We ran DFT-PBEsol on Al3NAs2 (I-4m2) and found that its Debye temperature ΘD from the average sound velocity is 444.3 K. We ran DFT-PBEsol on HfNbGe2 (P4/mmm) and found that its Debye temperature ΘD from the average sound velocity is 304.1 K.